DFT results

DD-PBE0 predicts that diffusion of the O self-interstitial along the (110) twin boundary in monoclinic ZrO2 (charge 0) (remark: the same calculation in r2SCAN missed its lab check) has a segregation energy of the defect from the ZrO$_2$ lattice interior (negative = trapped at the boundary) of -0.41 eV.

PBEsol ΔSCF on r²SCAN geometries gives the yttrium–zinc complex (YAl–ZnAl) in alpha-Al$_2$O$_3$ in #167 (charge -1, atom: Zn with 6 O at 1.91 to 2.24 Å, part of the defect) (remark: such values missed their lab check, which had only other elements) a Zn 2p XPS chemical shift vs. Zn on the Al site (q = -1) of 0.12 eV.

r²SCAN+rVV10 gives a threefold-coordinated Si atom with one dangling bond and three Si neighbours, near the interface between Al$_2$O$_3$ and Si(001) (0.5 Å into the Si from interface 2, the lower (001) face of Si against Al2O3, total charge 0, reaction: Si-F + H2O → Si-OH + HF) (remark: one path at one site in one model; not checked against measurements) an IS energy vs. isolated neutral passivated site + H$_2$O(g) of -0.57 eV, an energy of the transition state with respect to a lone neutral passivated site and a free H$_2$O molecule of 0.76 eV and a FS energy vs. lone neutral passivated center and H$_2$O(g) of -0.25 eV.

r²SCAN+rVV10 gives the band of the O-H stretch of hydrogen-bonded OH bonded to two Hf (one mode per cell) at the reacting site after the step O-H* + ZrCl4 → O-ZrCl3* + HCl on ($\bar{1}$11) facet of monoclinic HfO$_2$ hydroxylated to 2.3 terminal and 2.3 bridging OH sites per nm² (1.3 nm² cell) (remark: such values missed their lab check in r2SCAN+rVV10; the product may have lower forms) a harmonic normal-mode frequency of 3073 cm-1 and a harmonic wavenumber with deuterium substituted for hydrogen of 2241 cm-1.

ωB97M-V//PBE0-D3(BJ) predicts that the gas-phase reaction GaMe2(NiPr2) → GaHMe2 + iPrN=CMe2 (remark: not checked against measurements) has a ΔG$_{rxn}$ at 500 K and 1 bar of 12 kJ/mol and a ΔG$_{rxn}$ at 700 K and 1 bar of -27 kJ/mol.

r2SCAN gives an O atom (bonded to 3 Ga at 1.83 to 2.03 Å) in Ga-Zn-O in the amorphous phase (Ga:Zn at. ratio 1:1) (defect-free, quenched sample 3) (remark: such values missed their lab check; a learned potential made the glass) a ¹⁷O quadrupolar coupling constant C_Q of 5.05 MHz and a η$_Q$ of 0.21.

HSE06 predicts that Au on Sn's site in rutile SnO2 in P42/mnm (charge -1, spin 1, about D2h symmetry, nucleus: O with 3 Sn at 2.04 to 2.08 Å, 4.7 Å from the atom with the most spin, mean of 2 alike) (remark: the ground state is unsure) has a ¹⁷O isotropic hyperfine coupling constant of -7.65 MHz, an A$_{dip}$(¹⁷O) (A∥ = A$_{iso}$ + 2A_dip) of -1.10 MHz, a ¹⁷O quadrupole coupling constant of 6.49 MHz, a quadrupolar asymmetry parameter η$_Q$ of 0.13, a N↑ − N↓ in the atom's Voronoi cell of 0.013 electrons and a net s-electron spin within the atom's projector augmented-wave sphere of 0.002 electrons.

PBEsol on HSE06 geometries predicts that the fluorine–magnesium complex (FC–MgSi) in 4H-SiC (4H polytype, charge 0, spin 1/2, on the hexagonal site of C and the quasi-cubic site of Si, about C1 symmetry, nucleus: Si with 4 C at 1.87 to 1.89 Å, 2.92 Å from the atom with the most spin) (remark: this charge is never the stable one; the isotropic part lacks core polarization) has an isotropic hyperfine interaction with the ²⁹Si nucleus of -24.4 MHz and a ²⁹Si anisotropic HFCC A$_{aniso}$ (A∥ = A$_{iso}$ + 2A_aniso) of -2.07 MHz.

optB88-vdW on rev-vdW-DF2 geometries gives an ordered monolayer of the carboxylic acid C13H10O2 (R-COOH → RCOO* + ½ H2, R = biphenyl-4-yl) on bare Ni(111) surface (3.21 molecules per nm², 1 per cell) (remark: not checked against measurements; uncertain by about 0.2 μB) a change in the ferromagnetic slab's spin magnetic moment on monolayer formation of 0.1 μB per molecule.

RPBE//r²SCAN+rVV10 predicts that the etch step (*Ge)GeF3 + F(g) → *Ge• + GeF4(g) (F• breaking the last Ge-Ge back bond) on Ge(111) capped by a monolayer of H, one on each topmost Ge (1.25 nm² cell) (remark: r2SCAN+rVV10 missed its lab check on barriers; a barrierless path may exist; a lower path may exist; any barrier to the etchant's arrival is left out; its electronic state is in doubt; no saddle was found; semilocal DFT tends to lower or remove radicals' barriers) has a forward activation energy, relative to the initial state (IS) of 0.05 eV.

r2SCAN predicts that an O atom (bonded to 2 In and 2 Ga at 1.85 to 2.63 Å) in non-crystalline In–Ga–Zn oxide with [In]:[Ga]:[Zn] = 3:2:1 (defect-free, quenched sample 3) (remark: such values missed their lab check; a learned potential made the glass) has a ¹⁷O quadrupolar coupling constant C_Q of 3.90 MHz and a η$_Q$ of 0.57.

r²SCAN ΔSCF predicts that an O atom (neighbours Zn at 1.91 Å (which has 4 O), Zn at 2.02 Å (5 O), In at 2.07 Å (3 O); 3.0 Å from the defect) at an O vacancy holding one H (charge -1; as H on metal; the missing O was bonded to 3 In and 1 Zn; nearest metals Zn at 1.8 Å, In at 1.9 Å, Zn at 2.0 Å, In at 2.8 Å and In at 3.7 Å) in amorphous In-Zn oxide (In:Zn = 1:3) (remark: not checked against measurements; a learned potential made the glass; it may ionize in a larger cell; metals trap two of the electrons, and in HSE06 such forms are almost never as stable as charge +1; includes a lasting rearrangement of the glass; without the cell's charged background, about 0.2 eV higher per unit of positive charge) has an O 1s binding energy relative to the average for oxygen in the defect-free film of -1.67 eV.

ωB97M-V/SMD//B3LYP-D4 gives the aqueous cleavage of the Hf-O bond of Hf(OSiH3)2(OH)-OSiH3 (a cluster model of a silicate of Hf) by HF with H3O⁺ (3 further explicit waters, etchant at 1 mol/L, its parts already together, a path on which the metal first binds the new group) (remark: this method missed its lab check; includes the metal's uptake of water; the metal may hold too few waters; forms with a further bridge, which can be much lower, were left out) an electronic energy of the pre-reaction complex with respect to the separated reactants of -153.1 kJ/mol, an electronic energy of TS1 (Hf–F bond formation and H transfer) relative to the separated reactants of -126.3 kJ/mol, an electronic energy of the first intermediate (bond intact, new non-water ligand on the metal) relative to the separated reactants of -176.6 kJ/mol, an electronic energy of the second transition state (hydrogen transfer) with respect to the isolated reactants of -173.3 kJ/mol, a second-intermediate electronic energy (bond not yet cleaved, incoming non-water group coordinated to the metal, zero at infinitely separated reactants) of -185.8 kJ/mol and a relative electronic energy of TS3 (Hf-O scission, separated reactants set to zero) of -167.4 kJ/mol.

rev-vdW-DF2 gives Zr in place of one Rh atom 1.8 Å below the Rh(100) surface (remark: this method missed its lab check on pure metals) a substitutional formation energy E$_{form}$ (Zr supplied by solid zirconium, Rh removed to solid rhodium) of -2.45 eV and a segregation energy relative to the equivalent site 3.7 Å below the surface (negative if this site is favored) of -0.45 eV.

r2SCAN gives vacancy-mediated migration of lithium in hexagonal Ta$_2$AlC in #194 (on Al's site, paired with a vacancy of Al) (remark: not checked against measurements; activation energies built on it missed their lab check) a migration energy in the (001) plane of 0.85 eV and a highest saddle-point energy for solute jumps, relative to the most stable solute–vacancy pair of 0.85 eV.

r2SCAN gives a Zn atom (bonded to 4 O; 3.62 Å from the defect) at an O vacancy with one H 2.2 Å away (charge -1; as H on metal; the missing O was bonded to 2 Ga and 1 Zn; the metals nearest to the vacant site are Ga at 1.6 Å, Ga at 1.6 Å, Zn at 2.1 Å, Ga at 3.2 Å and Zn at 3.4 Å) in amorphous InGaZnO$_4$ generated with a cooling rate of 3 K/ps (remark: not checked against measurements; a learned potential made the glass; metals trap two of the electrons, and in HSE06 such forms are almost never as stable as charge +1; without the cell's charged background, about 0.2 eV higher per unit of positive charge; with the core hole its sign may differ) an initial-state Zn 1s core-level binding energy shift relative to the Zn average in the defect-free film of -0.21 eV and an initial-state Zn 1s core-level binding energy shift relative to the same atom in the defect-free structure of -0.06 eV.

r2SCAN gives an In atom (bonded to 5 O; to 6 O without the defect; 2.75 Å from the defect) at an O vacancy holding two H (charge 0; as two H on metals; the missing O was bonded to 4 In; nearest metals In at 2.1 Å, In at 2.3 Å, In at 2.4 Å, In at 2.8 Å and Zn at 3.7 Å) in In-Zn-O in the amorphous phase (In:Zn at. ratio 2:1) (remark: such values missed their lab check, which had only other elements; a learned potential made the glass) a C_Q(¹¹⁵In) of -120 MHz and a η$_Q$ of 0.48.

PBEsol + harmonic transition-state theory on rescaled r²SCAN geometries and vibrations gives an extra C atom in amorphous Ru70Ta30 (mean over cells, no tunneling) (remark: not checked against measurements; for H in metallic glasses such barriers are mostly above the measured ones; a learned potential made the glass; may be off by several orders of magnitude) a log10 of the diffusion coefficient in m²/s at 25 °C of -28.4, a log10 of the diffusion coefficient in m²/s at 100 °C of -24.0 and a log10 of the diffusion coefficient in m²/s at 400 °C of -16.2.

RPBE ΔSCF on r²SCAN+rVV10 geometries predicts that a surface Ru atom (bonded to 6 Al and 4 Ru, and to 2 C of the adsorbate; 0.2 Å above the adsorbate-free surface's top heavy atom; one of 2 alike) beside intact adsorbed phenol on clean RuAl(110) surface (coverage 1.00 per nm²) (remark: its lab check passed, but had no case like this; its calibration, in a metal, may not carry over) has a BE(Ru 3d5/2) relative to the Fermi edge with single-line experimental calibration of 278.92 eV.

r²SCAN+rVV10 gives Pca2₁ HfO$_2$ with 6.25% La on cation sites, compensated by vacancies on 1.56% of O sites ((001) film at -1% biaxial strain, one quasi-random Hf30La2O63 cell, lowest unconstrained path found for polarization reversal in 32 formula units) (remark: not checked against measurements) a barrier height for polarization switching of 39.5 meV per formula unit.

RPBE ΔSCF on r²SCAN+rVV10 geometries gives a C atom (bonded to 3 H and C; C-C 1.53 Å; one of 2 alike) of intact adsorbed AlEt3 on clean W(110) surface (coverage 0.88 per nm²) (remark: not checked against measurements; at best metastable, as a reacted form is lower) a core-level C 1s binding-energy shift (relative to C bonded to 3 H and C in gaseous AlEt3, after adding the adsorbate-free surface's work function) of -0.94 eV.

HSE06 at r²SCAN's lattice gives the fluorine–hydrogen complex (F$_{\mathrm{O}}$–H$_{\mathrm{i}}$) in α-quartz GeO$_2$ in #152 (charge 0, C1 symmetry, local vibrational mode: the 3rd highest of 3, a bend or wag of H across its bond to Ge, in a phonon gap) (remark: its lab check passed, but had no case like this; may lie within the host's longitudinal optical band) a mode frequency (harmonic) of 649 cm-1.

LAK on r²SCAN geometries predicts that Te-substituted AlN (P63mc, N-site dopant fraction 1.39%, dopant density 6.7×10²⁰ cm⁻³) (periodic array of neutral dopants, at the undoped r2SCAN lattice, site symmetry m, no spin-orbit coupling) (remark: not checked against measurements) has a computed second-lowest majority-spin in-gap impurity band, mean energy above the VBM of 4.03 eV, a computed bottom of the second-lowest majority-spin impurity band in the gap above the valence band edge of 3.94 eV, a computed E$_{top}$ − E$_{VBM}$ of the second-lowest majority-spin impurity band in the gap of 4.06 eV, a filling of the second-lowest majority-spin dopant-induced band in the gap of 100 %, a Te projection of the second majority-spin impurity band up from the bottom of the gap of 0.0 % and a neighbor-atom character around Te of the second-lowest in-gap impurity band in the majority-spin channel of 25 %.

HSE06 on r²SCAN+rVV10 geometries predicts that wurtzite-type AlN with zinc substituted on 8.33% and titanium on 8.33% of the cation sites ((0001) film at 0% biaxial strain, one quasi-random Al40Zn4Ti4N48 cell, lowest unconstrained path found for polarization reversal in 48 formula units) has a computed VBM–CBM gap (at the transition state) of 3.0 eV.

RPBE//rev-vdW-DF2 gives the reaction Al(N(CH3)2)2(acac)* → Al(N(CH3)2)(acac)* + N(CH3)2* on Al/Cu-terminated θ-CuAl2(101) (acac: acetylacetonate) (remark: this method puts whole depositions too far uphill) an energy of reaction with all species adsorbed separately of -0.09 eV.

r²SCAN+rVV10 predicts that the band of the Si-O stretch of OH bonded to Si (mixed with the bend of OH bonded to Si; motion of the slab's own bonds; the higher in wavenumber of 2 such; one mode per cell) at the reacting site before the step O-H* + O-Hf(NEtMe)3* → (O)2Hf(NEtMe)2* + HNEtMe (earlier: Hf(NEtMe)4 binds at O-H and loses NEtMe as HNEtMe) on a-SiO$_2$ terminated by OH at an areal density of 4.1 nm⁻² (1.5 nm² cell) (remark: such values missed their lab check in r2SCAN+rVV10; one small patch, and a learned potential made the glass) has a harmonic normal-mode frequency of 965 cm-1.

transition-state theory on r²SCAN+rVV10 predicts that the etch step PF3(g) → F (on 1 Ga) + PF2 (on 1 P) (PF3 breaking its P-F bond) on clean GaP(110) surface (1.25 nm² cell) (remark: not checked against measurements) has a log10 of the rate of passing over the activation barrier in s⁻¹ per available site, gas reactant at 1 Torr, 25 °C of -0.2, a log10 of the rate of passing over the activation barrier in s⁻¹ per available site, gas reactant at 1 Torr, 250 °C of 0.3, a log10 of the rate of passing over the activation barrier in s⁻¹ per available site, gas reactant at 1 Torr, 600 °C of 0.7, a log10 k (k in s⁻¹) at 25 °C, starting from the adsorbed state of 2.4, a log10 k (k in s⁻¹) at 250 °C, starting from the adsorbed state of 6.5 and a log10 k (k in s⁻¹) at 600 °C, starting from the adsorbed state of 8.7.

rev-vdW-DF2 gives COOH adsorbed on the Ru(0001) surface with 2.5 preadsorbed acetylacetonate ligands per nm² (1.59 nm² cell, acac: acetylacetonate) a shortest interfacial O–Ru bond, adsorbate O to surface Ru of 2.20 angstrom, a shortest interfacial C–Ru bond, adsorbate C to surface Ru of 2.03 angstrom, a maximum O-C bond length within the adsorbate of 1.33 angstrom and an intra-adsorbate O–H bond length of 1.00 angstrom.

LAK on r²SCAN geometries predicts that an O atom (bonded to 4 Zn; 3.96 Å from the defect) at interstitial H (charge +1; as a hydroxyl; nearest metals Zn at 2.2 Å, Zn at 2.4 Å, Zn at 2.6 Å, Zn at 2.7 Å and In at 2.8 Å) in In-Zn-O in the amorphous phase (In:Zn at. ratio 1:5) (remark: such values missed their lab check; a learned potential made the glass) has a ¹⁷O quadrupolar coupling constant C_Q of -1.50 MHz.

RPBE ΔSCF on r²SCAN+rVV10 geometries gives a surface N atom (bonded to 2 H and 3 Ti; donating an H bond to Cl, donating an H bond to N; 0.2 Å above the adsorbate-free surface's top heavy atom) beside intact adsorbed AlMe2Cl on TiN(111), with a full layer of NH in the places of the next N (coverage 1.08 per nm²) (remark: its lab check passed, but had no case like this; an idealized termination; a bond of the surface opens) a BE(N 1s) relative to the Fermi edge with single-line experimental calibration of 397.93 eV and a ΔE$_B$(N 1s) relative to the substrate line of 0.71 eV.

r²SCAN with HSE06 band edges gives Gd on Zn's site in Zn4SeS3 in P-43m (an ordered alloy, with the pure elements as reservoirs) (remark: the guest's 4f shell is frozen; not checked against measurements) a formation energy with the Fermi level at midgap of -1.78 eV and a stable charge state q at midgap E$_F$ of 1 e.

HSE06 gives the fluorine–iron complex (FN–FeGa) in wurtzite GaN in #186 (charge +1, spin 2, about Cs symmetry, nucleus: F with 3 Ga at 2.09 to 2.14 Å, part of the defect, 2.68 Å from the atom with the most spin) (remark: in a test radical the isotropic part was over 25% off the all-electron value) a ¹⁹F principal hyperfine coupling constant (smallest in magnitude) of -22.2 MHz, a principal value of A(¹⁹F) with the second-largest magnitude of -28.4 MHz, a largest-magnitude ¹⁹F HFC tensor principal component of -28.7 MHz and an A$_{FC}$^core(¹⁹F) of -0.61 MHz.